CeSbO4Cl (space group No. 12) by DFT (r2SCAN) → ΔE(VB1–VB2) 0.00 eV
La2Ba2Se5 (space group No. 64) by r2SCAN+rVV10 → ΔE(VB1–VB2) 0.00 eV
Nb3Sb2Te5 (space group No. 217) by DFT (r2SCAN) → ΔE(VB1–VB2) 0.00 eV
Cu2Cs2GeBr6 (space group No. 12) by r2SCAN+rVV10 → ΔE(VB1–VB2) 0.18 eV
TmDy3Na4Se8 (space group No. 166) by r2SCAN+rVV10 → ΔE(VB1–VB2) 0.00 eV
CsPH2 (space group No. 44) by r2SCAN+rVV10 → ΔE(VB1–VB2) 2.54 eV
C4H12BKO12Sr (space group P1) by r2SCAN+rVV10 → ΔE(VB1–VB2) 0.36 eV
RhVO4 (space group Cmcm) by DFT (r2SCAN) → ΔE(VB1–VB2) 0.39 eV
Ba8Sb5I (space group No. 82) by r2SCAN+rVV10 → ΔE(VB1–VB2) 0.00 eV
NbAlBa4O8 (space group No. 65) by DFT (r2SCAN) → ΔE(VB1–VB2) 0.00 eV
RhNa2RbH6 (space group No. 164) by DFT (r2SCAN) → ΔE(VB1–VB2) 0.00 eV
Bi2ScRhO6 (space group P21/c) by DFT (r2SCAN) → ΔE(VB1–VB2) 0.00 eV